Calculated properties

Task: estimate the r²SCAN+D3(BJ) result for Bi at the Te position (site 5 of 7) in Mo$_{2}$SeTe$_{7}$W$_{2}$ in Pm (1 in 14).
Answer: unit cell dimension a 6.234 Å, b 3.463 Å, c 13.91 Å, average distance from the dopant site to its 3 nearest neighbors 2.836 Å and lattice volume change on a per-atom basis -1.125 %

Q: What does DFT-PBE give for MoO$_{6}$Re in P4mm?
A: The unit cell dimension a is 5.344 Å and the c is 3.851 Å.

Q: What does DFT-PBE give for CuFeSe$_{2}$ (copper iron diselenide) in P3m1?
A: The unit cell dimension a is 3.918 Å, the c is 6.532 Å, the ρ is 5.303 g/cm³, the mean NN distance is 2.386 Å and the minimum nearest-neighbour distance is 2.349 Å.
When CuFeSe2 (eskebornite, Pm-3m) is measured, the density is 5.44 g/cm³ (calculated from X-ray cell).

Q: What does rev-vdW-DF2 give for MoS$_{4}$Te$_{4}$W$_{3}$ in P3m1?
A: The unit cell dimension a is 3.344 Å and the c is 26.49 Å.